| Compound | System | Theory | Remark | Result |
|---|---|---|---|---|
| clean Ru(0001) | reaction Ru(dmbd)(CO)3 → Ru(dmbd)(CO)2* + CO* (Ru(dmbd)(CO)3 = tricarbonyl(2,3-dimethylbutadiene)ruthenium) at a full inhibitor layer of ethanol (bound by EtOH → C2H5O* + ½ H2; 5.7 per nm²), less one molecule per cell,, 1.57 nm² cell, gas at 10 Pa | transition-state theory on rev-vdW-DF2//r2SCAN+rVV10 | not checked against measurements; from a constrained structure, not a true saddle; the inhibitors move aside, over an unknown barrier; the rate leaves out the wait in a deeper state, so may be far too fast; the top may be a constrained point on the way into the layer; with estimated vibrations | log10 of the net rate per site in s⁻¹, ignoring competing reactions (150 °C) -20.3; log10 of the net rate per site in s⁻¹, ignoring competing reactions (250 °C) -16.9; log10 of the net rate per site in s⁻¹, ignoring competing reactions (350 °C) -14.5 |
| Cu native-oxide surrogate, Cu$_{2}$O(100) with 5.6 bridging OH per square nanometer | reaction O-[C6H11]* + Hf(NMe2)4 → O-Hf(NMe2)3* + [C6H11]NMe2 (Hf(NMe2)4 = tetrakis(dimethylamido)hafnium) at a full inhibitor layer of 3-hexyne (bound by hexyne + H* → C6H11*; 2.8 per nm²), 1.43 nm² cell, gas at 10 Pa | transition-state theory on HSE06-D3(BJ)//r2SCAN+rVV10 | not checked against measurements; a higher saddle may lie on the way; from a constrained structure, not a true saddle; with estimated vibrations | log10 of the net rate per site in s⁻¹, ignoring competing reactions (150 °C) -41.4; log10 of the net rate per site in s⁻¹, ignoring competing reactions (250 °C) -34.5; log10 of the net rate per site in s⁻¹, ignoring competing reactions (350 °C) -29.8 |
| a-SiO$_{2}$ with a surface OH coverage of 4.1 per nm² | reaction [C5H9O2]* + HfCl4 → Cl* + [C5H9O2]HfCl3 at a full inhibitor layer of pivalic acid (bound by tBuCOOH + OH* → C5H9O2* + H2O; 2.8 per nm²), less one molecule per cell,, 1.45 nm² cell, gas at 10 Pa | transition-state theory on HSE06-D3(BJ)//r2SCAN+rVV10 | not checked against measurements; one patch of a glass that a learned potential made; the slab has a lower form; with estimated vibrations | log10 of the net rate per site in s⁻¹, ignoring competing reactions (150 °C) -7.4; log10 of the net rate per site in s⁻¹, ignoring competing reactions (250 °C) -4.5; log10 of the net rate per site in s⁻¹, ignoring competing reactions (350 °C) -3.8 |
| clean Mo(110) | reaction Ru(EtCp)2 → C14H17Ru* + H* (by C-H scission; Ru(EtCp)2 = bis(ethylcyclopentadienyl)ruthenium) at a full inhibitor layer of pyridine (bound by pyridine → C5H4N* + ½ H2; 4.6 per nm²), 1.54 nm² cell, gas at 10 Pa | transition-state theory on rev-vdW-DF2//r2SCAN+rVV10 | not checked against measurements; assumes that the H is carried off; the inhibitors move aside, over an unknown barrier; with estimated vibrations | log10 of the net rate per site in s⁻¹, ignoring competing reactions (150 °C) -13.9; log10 of the net rate per site in s⁻¹, ignoring competing reactions (250 °C) -11.6; log10 of the net rate per site in s⁻¹, ignoring competing reactions (350 °C) -9.9 |
| bare W(110) | reaction [O]* + MoCl5 → Cl* + [O]MoCl4* at a full inhibitor layer of CF3COOH (bound by CF3COOH → C2OF3* + O* + ½ H2; 3.4 per nm²), 1.48 nm² cell, gas at 10 Pa | transition-state theory on r2SCAN+rVV10 | not checked against measurements; other bonds change too; the product can fall back, so it assumes a further step that takes 1 s; with estimated vibrations | log10 of the net rate per site in s⁻¹, ignoring competing reactions (250 °C) 4.1; log10 of the net rate per site in s⁻¹, ignoring competing reactions (400 °C) 1.7; log10 of the net rate per site in s⁻¹, ignoring competing reactions (550 °C) -1.1 |
| clean Cu(111) | reaction C2H5O* → C2H4O + H* at a full inhibitor layer of ethanol (bound by EtOH → C2H5O* + ½ H2; 4.7 per nm²), 1.48 nm² cell | transition-state theory on r2SCAN+rVV10 | this method missed its lab check on layers' densities and losses | log10 of the net rate per site in s⁻¹, ignoring competing reactions (150 °C) 2.8; log10 of the net rate per site in s⁻¹, ignoring competing reactions (250 °C) 4.9; log10 of the net rate per site in s⁻¹, ignoring competing reactions (350 °C) 6.3; log10 of the net rate per site in s⁻¹, ignoring competing reactions (450 °C) 7.4 |
| amorphous TiO2 with 4.1 OH per nm² | reaction O-H* + Ru(tmm)(CO)3 → O-Ru(CO)3(tmm·H)* (Ru(tmm)(CO)3 = tricarbonyl(trimethylenemethane)ruthenium) at a full inhibitor layer of butanethiol (bound by BuSH + OH* → C4H9S* + H2O; 2.7 per nm²), less one molecule per cell,, 1.46 nm² cell, gas at 10 Pa | transition-state theory on optB88-vdW//r2SCAN+rVV10 | not checked against measurements; one patch of a glass that a learned potential made; the product can fall back, so it assumes a further step that takes 1 s; with estimated vibrations | log10 of the net rate per site in s⁻¹, ignoring competing reactions (150 °C) -3.3; log10 of the net rate per site in s⁻¹, ignoring competing reactions (250 °C) -4.5; log10 of the net rate per site in s⁻¹, ignoring competing reactions (350 °C) -6.0 |
| a-Al$_{2}$O$_{3}$ with a surface OH coverage of 7.2 per nm² | reaction C5HF6O2* + H* → Hhfac at a full inhibitor layer of hexafluoroacetylacetone (enol) (bound by Hhfac + OH* → C5HO2F6* + H2O; 2.7 per nm²), 1.11 nm² cell | transition-state theory on HSE06-D3(BJ)//r2SCAN+rVV10 | r2SCAN+rVV10 missed its lab check on layers' densities and losses; one patch of a glass that a learned potential made; the loss may only thin the layer; the slab has a lower form | log10 of the net rate per site in s⁻¹, ignoring competing reactions (150 °C) 0.5; log10 of the net rate per site in s⁻¹, ignoring competing reactions (250 °C) 3.0; log10 of the net rate per site in s⁻¹, ignoring competing reactions (350 °C) 4.7; log10 of the net rate per site in s⁻¹, ignoring competing reactions (450 °C) 5.9 |
| a-HfO$_{2}$ with a surface OH coverage of 6.7 per nm² | reaction O-H* + MoCl5 → O-MoCl4* + HCl at a full inhibitor layer of (dimethylamino)trimethylsilane (bound by SiMe3(NMe2) + H* → SiC3H9* + C2H7N; 2.5 per nm²), 1.19 nm² cell, gas at 10 Pa | transition-state theory on rev-vdW-DF2//r2SCAN+rVV10 | not checked against measurements; a product has no bond to the surface, and might desorb; a surface atom is drawn up, over an unknown barrier; from a constrained structure, not a true saddle; one patch of a glass that a learned potential made; the separated products may be too high; with estimated vibrations | log10 of the net rate per site in s⁻¹, ignoring competing reactions (250 °C) -3.4; log10 of the net rate per site in s⁻¹, ignoring competing reactions (400 °C) -3.1; log10 of the net rate per site in s⁻¹, ignoring competing reactions (550 °C) -2.9 |
| amorphous Si3N4 with 4.3 NH2 and 4.3 NH per nm² | reaction [C2H3O2]* + HfI4 → I* + [C2H3O2]HfI3 at a full inhibitor layer of acetic acid (bound by AcOH + NH2* → C2H3O2* + NH3; 4.3 per nm²), less one molecule per cell,, 1.16 nm² cell, gas at 10 Pa | transition-state theory on optB88-vdW//r2SCAN+rVV10 | not checked against measurements; its edge-sharing tetrahedra may be unusually reactive; one patch of a glass that a learned potential made; the slab has a lower form; with estimated vibrations | log10 of the net rate per site in s⁻¹, ignoring competing reactions (150 °C) -15.8; log10 of the net rate per site in s⁻¹, ignoring competing reactions (250 °C) -10.3; log10 of the net rate per site in s⁻¹, ignoring competing reactions (350 °C) -6.9 |
| (110)-oriented silicon terminated with one hydrogen per topmost surface atom | reaction Si-H* + SiHCl3 → Si-SiCl3* + H2, 1.25 nm² cell, gas at 10 Pa | transition-state theory on optB88-vdW//r2SCAN+rVV10 | r2SCAN+rVV10 missed its lab check on sticking probabilities; with estimated vibrations | log10 of the net rate per site in s⁻¹, ignoring competing reactions (150 °C) -26.5; log10 of the net rate per site in s⁻¹, ignoring competing reactions (250 °C) -21.4; log10 of the net rate per site in s⁻¹, ignoring competing reactions (350 °C) -18.0; log10 of the net rate per site in s⁻¹, ignoring competing reactions (450 °C) -15.4 |
| clean TiN(100) surface | reaction Mo(NtBu)2(NMe2)2 → Mo(NtBu)2(NMe2)* + NMe2* (Mo(NtBu)2(NMe2)2 = bis(tert-butylimido)bis(dimethylamido)molybdenum) at a full inhibitor layer of acetic acid (bound by AcOH → C2H3O2* + ½ H2; 5.6 per nm²), 1.78 nm² cell, gas at 10 Pa | transition-state theory on rev-vdW-DF2//r2SCAN+rVV10 | not checked against measurements; a higher saddle may lie on the way; a surface atom is drawn up, over an unknown barrier; from a constrained structure, not a true saddle; its electronic state is in doubt; the inhibitors move aside, over an unknown barrier; the product can fall back, so it assumes a further step that takes 1 s; with estimated vibrations | log10 of the net rate per site in s⁻¹, ignoring competing reactions (150 °C) -56.0; log10 of the net rate per site in s⁻¹, ignoring competing reactions (250 °C) -49.0; log10 of the net rate per site in s⁻¹, ignoring competing reactions (350 °C) -44.2 |